DFT results

Li3IrO4 in C2/m / DFT-r2SCAN / cell volume per atom 9.0 Å^3/atom
Au2BiSb3 in R-3 / r2SCAN+rVV10 / cell volume per atom 25.7 Å^3/atom
YCoAl2 in Cmcm / DFT-r2SCAN / cell volume per atom 17.6 Å^3/atom
BaNi3Ge2 in P63/mmc / DFT-r2SCAN / cell volume per atom 17.7 Å^3/atom
BaPdO3 in P63/mmc / DFT-r2SCAN / cell volume per atom 14.8 Å^3/atom
Cs2ScV3F12 in R-3m / r2SCAN+U / cell volume per atom 16.6 Å^3/atom
AuAl in Pnma / DFT-r2SCAN / cell volume per atom 17.3 Å^3/atom
BaAu2Ga3 in C2/m / DFT-r2SCAN / cell volume per atom 22.7 Å^3/atom